{"compound": "SbSc2 (101) surface", "space_group": "P4/nmm, tetragonal", "system": "7.3 Å thick film", "method": "PET-OMat-S (machine-learned potential)", "E_surf [J/m²]": 1.25}
{"compound": "In5La4Y (110) surface", "space_group": "P4/mmm, tetragonal", "system": "8.1 Å thick film", "method": "PET-OMat-S (machine-learned potential)", "remark": "doubtful: the cell's symmetry or starting geometry may have kept it from a lower structure", "E_surf [J/m²]": 0.75}
{"compound": "CaNi2P4 (010) surface", "space_group": "Fddd, orthorhombic", "system": "6.9 Å thick film", "method": "PBEsol", "E_surf [J/m²]": 1.11}
{"compound": "Fe3Al", "space_group": "P63/mmc", "system": "(10-10) surface, 8.8 Å film", "method": "BLYP", "remark": "doubtful: it includes the strain energy of another functional's geometry", "E_surf [J/m²]": 1.31}
{"compound": "GeHgRb2Se4 (100) surface", "space_group": "I-4, tetragonal", "system": "11.6 Å thick film", "method": "LDA", "remark": "doubtful: it includes the strain energy of another functional's geometry", "E_surf [J/m²]": 0.25}
{"compound": "Fe2LaSi (11-20) surface", "space_group": "R-3m, rhombohedral", "system": "4.0 Å thick film", "method": "PBEsol", "E_surf [J/m²]": 1.80}
{"compound": "GaIr2Ni5 (110) surface", "space_group": "Fmmm, orthorhombic", "system": "8.3 Å thick film", "method": "PBEsol", "E_surf [J/m²]": 2.15}
{"compound": "PSnSr4 (101) surface", "space_group": "P4/mmm, tetragonal", "system": "17.4 Å thick film", "method": "HSE12", "remark": "doubtful: it includes the strain energy of another functional's geometry", "E_surf [J/m²]": 0.41}